Within r2SCAN+rVV10, the reaction Ti-O + HCl → Ti-Cl + H-O of one molecule with one Ti-O bond in amorphous phase of SrTiO$_3$ (1.79 Å Ti–O bond, the one site taken for a low TS, attacked Ti neighbours 5 O, leaving O neighbours 2 Ti and 1 Sr, 106° and 157° to the bond, FS) (remark: a learned potential made the glass; other bonds change too; the molecule falls apart with no barrier; the attacked bond doesn't fully break) is found to have a Bader charge of the attacked Ti of 2.23 e, a Bader charge of the leaving O of -1.31 e, a Bader charge of the molecule's Cl of -0.74 e and a Bader charge of the transferred H of 0.63 e.